Within PBEsol, LiCaBr3 (R3c, No. 161) is found to have a mean atomic volume of 26.9 Å³/atom.
Within PBEsol, Mg2Cd5S7 (R3m, No. 160) is found to have an E_f of -0.86 eV atom⁻¹.
VRu2Zn (P4/mmm) (at 12 GPa) was studied in PET-OMAD-S (machine-learned potential), where its mean atomic volume equals 12.5 Å³/atom.
CdNiC2O6 (R-3, No. 148) ((0001) biaxial strain, ε = -1%) was studied in r2SCAN, where its softest optical mode frequency at q = 0 (negative if unstable) equals 137.2 cm-1.
Within r2SCAN, MgY2Al (Fm-3m) is found to have an electron-phonon coupling constant λ of 0.216 and a conduction-electron mean free path at 300 K of 7.409 nm.
AgGaSeTe (Cc, No. 9) (under an applied pressure of 1.5 GPa) was studied in PBEsol, where its softest optical mode frequency at q = 0 (negative if unstable) equals 23.78 cm-1.
AsTe2 (C2/m, No. 12) was studied in LDA, where its mean atomic volume equals 27.4 Å³/atom.
Ba2Y2O5 (C2/m, No. 12) was studied in PET-OMAD-S (machine-learned potential), where its softest optical mode frequency at q = 0 (negative if unstable) equals 87.10 cm-1, its orientation-averaged phonon thermal conductivity at 300 K equals 4.302 W/(m K) and its average lattice thermal conductivity of the isotopically pure crystal at 300 K equals 4.309 W/(m K).